Simulation summary

SrLa$_5$Ag$_6$ [No. 65] by DFT (PBEsol) -> elastic Debye temperature 172.3 K
Ca$_5$NbO$_6$ [No. 12] by SevenNet-0 (machine-learned potential) -> elastic Debye temperature 525.3 K
Mn$_2$Fe$_4$CoPd$_5$ [No. 25] by PET-OMat-S (machine-learned potential) (remark: not the ground state) -> elastic Debye temperature 279.4 K
Au$_2$Ag$_7$PdSn$_2$ [No. 8] by MACE-MPA-0 (machine-learned potential) -> elastic Debye temperature 168.0 K
AuCu2Zn [F222] by r2SCAN meta-GGA -> elastic Debye temperature 253.3 K
TiTaW [P3m1] by DFT (PBEsol) -> elastic Debye temperature 302.7 K
MgIn2SeSTe2 [P1, #1] by r2SCAN meta-GGA -> elastic Debye temperature 186.2 K
Rb$_2$MgCl$_2$I$_2$ [No. 139] by DFT (PBEsol) -> elastic Debye temperature 152.6 K
Ba$_2$SrAlO [No. 123] by MACE-MPA-0 (machine-learned potential) -> elastic Debye temperature 246.5 K
BaPdSeS [No. 11] by r2SCAN meta-GGA -> elastic Debye temperature 192.0 K
Pb$_4$CdTe$_5$ [No. 12] by DFT (PBEsol) (remark: doubtful: it relaxed to a cell whose proportions differ from the given one's by over 8%) -> elastic Debye temperature 162.9 K
La2NiTiO6 [P21/c] by DFT (PBEsol) -> elastic Debye temperature 485.5 K